Simulation summary

Calculations on interstitial H in cubic Sc2O3 (Ia-3) (charge +1) with r²SCAN (remark: such values missed their lab check, which had only other elements) yield an initial-state ΔBE(Sc 2p) vs. defect-free crystal (single atom at r = 2.1 Å from defect center) of 0.26 eV, a Sc 2p binding-energy shift from the defect-free crystal in the initial-state approximation (average of 2 atoms 2.5 Å from the defect center) of 0.29 eV, an initial-state ΔBE(Sc 2p) vs. defect-free crystal (single atom at r = 2.8 Å from defect center) of 0.23 eV, an initial-state ΔBE(Sc 2p) vs. defect-free crystal (single atom at r = 2.9 Å from defect center) of 0.25 eV, an initial-state ΔBE(Sc 2p) vs. defect-free crystal (single atom at r = 3.0 Å from defect center) of 0.21 eV and an initial-state ΔBE(Sc 2p) vs. defect-free crystal (single atom at r = 3.4 Å from defect center) of 0.45 eV.